First-principles data

Cs2O8IBr (I-4m2), ε_biax = +1% in the (001) plane
functional: r2SCAN+D3(BJ)-ATM
remark: without LO-TO splitting
highest zone-center phonon: 892 cm-1

Ca2CoNiIn4 (Amm2)
functional: MACE-MPA-0 (machine-learned potential)
remark: without LO-TO splitting
highest zone-center phonon: 167 cm-1

InSiCN (P3m1)
functional: HSE06
remark: without LO-TO splitting
highest zone-center phonon: 829 cm-1

lithium niobite (LiNbO2), +2% biaxial strain in (10-10), no Poisson relaxation
functional: PBEsol
remark: without LO-TO splitting
highest zone-center phonon: 683 cm-1

TaIrCo (P63/mmc)
functional: PBEsol
remark: without LO-TO splitting
highest zone-center phonon: 246 cm-1

MgIn2SnO6 (R3), +1% strain applied along the [1-100] axis
functional: PBEsol
remark: without LO-TO splitting
highest zone-center phonon: 608 cm-1

SiF4 (I-43m)
functional: r2SCAN+D3(BJ)
remark: without LO-TO splitting
highest zone-center phonon: 980 cm-1

Ti6O (P-31m), +3.6% strain applied along the [0001] axis
functional: GFN1-xTB (tight binding)
remark: without LO-TO splitting
highest zone-center phonon: 303 cm-1